Compound  Symmetry  Functional  Remark  Result
Bi contact to Si(110)  -  DFT (r2SCAN)  -  interfacial energy per unit area (γ_int) 0.643 J/m²
monoclinic Ga3NiHf2  Cm, no. 8  DFT (r2SCAN)  the crystal is unstable  energy released on reaction with solid magnesium 0.60 eV per Mg atom
P63/mmc Ti(10-11) on P4/mmm FePt(101)  -  r²SCAN+rVV10  -  smallest cross-interface atomic separation 2.34 Å
cubic GaP(111)B/trigonal CaZn2P2(0001) stack  -  r²SCAN+rVV10 with HSE06 band edges  -  VBO (GaP relative to CaZn2P2) -0.730 eV; CBO (GaP relative to CaZn2P2) -0.0146 eV
rhombohedral Sr2NI(10-14)/zinc-blende ZnTe(110) interface  -  r²SCAN+rVV10  -  work of separation (WoS) 0.526 J/m²; smallest cross-interface atomic separation 1.88 Å; dipole potential step across the interface -1.38 eV
CsCl-type TbZn(110)/rhombohedral AlF3(01-12) interface  -  r²SCAN+rVV10  this method failed a lab check: work of separation  work of separation (WoS) 1.03 J/m²
rock-salt HoAs(100)/orthorhombic YCuS2(100) interface  -  r²SCAN+rVV10  -  smallest cross-interface atomic separation 2.66 Å; dipole potential step across the interface -0.692 eV
tetragonal Sn(100)/anti-ThCr2Si2-type La2BiO2(103) interface  -  r²SCAN+rVV10  -  work of separation (WoS) 0.806 J/m²; smallest cross-interface atomic separation 2.36 Å; work function difference (Sn minus La2BiO2) 0.530 eV